DFT results

Task: estimate the r2SCAN meta-GGA result for an O atom (bonded to 3 In and 1 Zn; 3.54 Å from the defect) at an O vacancy (charge +2; the missing O was bonded to 3 In; nearest metals In at 2.0 Å, In at 2.0 Å, In at 2.2 Å, In at 3.4 Å and In at 3.4 Å) in amorphous indium zinc oxide with an atomic In:Zn ratio of 2:1 (remark: such values missed their lab check; a learned potential made the glass).
Answer: quadrupole coupling C_Q of ¹⁷O -3.11 MHz and field-gradient asymmetry η 0.53

Q: What does GGA-PBEsol give for a single Ni atom adsorbed on Ta(110) at a biaxial strain of −1.5% (remark: the same calculation in r2SCAN+rVV10 missed its lab check on metal adatoms)?
A: The adsorption energy from the free atom (negative if bound) is -5.578 eV.